Computed values

| Formula | Symmetry | System | Theory | Remark | Result |
|---|---|---|---|---|---|
| SrMgAsF | P4/nmm | (100) surface, ending in SrMgAsF over SrMgAsF, from the bulk band edges | HSE06 | - | electron affinity 2.10 eV |
| monoclinic InGaZnO4 | #10 | N_O–H_i center, atomically ordered alloy | r2SCAN | N_O–H_i(+5) may not be converged | metastable (5+/4+) thermodynamic transition level above the valence band edge -0.13 eV |
| In0.633Sc0.367N | P63mc | random alloy | r2SCAN | - | volume per atom 15.1 Å³/atom |
| monoclinic Na4P4O8N4H4·2H2O | #15 | (100)-oriented surface, a half-occupied layer of Na2H2 termination above O, from the bulk band edges | r2SCAN | - | electron affinity -0.55 eV |
| GaN | - | S_N–H_i center | HSE06 | shallow levels aren't counted | most positive stable charge state 2 e; lowest charge at which the defect is stable 0 e |
| La2O3 | P-3m1 | Co migration by the interstitial mechanism, hexagonal, charge +1, unpaired electrons: 2 | HSE06 | - | migration barrier in the (0 0 1) plane 0.96 eV |
| α-quartz SiO2 | #154 | B_Si–Mg_Si center | HSE06 | the host may rearrange around B_Si–Mg_Si(+2); the host may rearrange around Mg_Si(+1); a lower state of Mg_Si(+1) may be missing | binding energy of the complex (> 0 is attractive) for (B_Si-Mg_Si) (q = +2) from B_Si (q = +1) + Mg_Si (q = +1) 1.72 eV |
| monoclinic Nb2Te3 | #12 | neutral V_Te center, Te-rich chemical potentials, position 4i, (x, y, z) = (0.38, 0, 0.85) | r2SCAN+rVV10 | - | ΔEf without atomic relaxation 2.75 eV; change in net magnetic moment 0.0 μ_B |
| rhombohedral Sr3RuO6 | #148 | (11-20)-oriented surface, SrO (out of SrO2) termination above SrO2 and 2 O and, on the other side, O (out of SrO2) termination above 2 Sr, SrO2 and SrO2 | r2SCAN | - | average surface energy 0.80 J/m2; average tensile surface stress (τ11 + τ22)/2 0.3 N/m |
| SrSc2O4 | Pnma | (101) surface, ending in half a plane of O over Sc, from the bulk band edges | HSE06 | - | electron affinity 1.75 eV |
| C2H6MgO6 | Pbca | - | r2SCAN+rVV10 | - | exfoliation energy E_exf with the layer frozen at its bulk geometry 60.4 meV/Å^2; center-to-center distance between adjacent layers in the bulk 3.55 Å; shortest interlayer contact 1.78 Å |
| triclinic C16H10Cl4O6Zn | #2 | F_O center, 2i site at (0.03, 0.97, 0.68), in equilibrium with the host's decomposition products | r2SCAN+rVV10 with HSE06 band edges | further charges may be stable | defect formation energy E^f for a mid-gap Fermi level 2.20 eV |
| monoclinic AgHgPS4 | #7 | (010)-oriented surface, S termination above HgS, from the bulk band edges | r2SCAN | - | IP 6.09 eV |
| K2GeF6 | P-3m1 | Al on Ge's site | r2SCAN with HSE06 band edges | further charges may be stable | (0/1−) thermodynamic transition level above the valence band edge 3.64 eV; (0/1−) thermodynamic transition level below the conduction band edge 5.10 eV |
| orthorhombic MgTa2O6 | #60 | Li_Mg center | r2SCAN with HSE06 band edges | further charges may be stable | PL FWHM (300 K, electron capture, initial charge 0) 0.74 eV |
| ZrO2 | P21/c | Pt migration by the interstitial mechanism, monoclinic, charge +2 | HSE06 | - | [1 0 1] migration barrier 3.75 eV |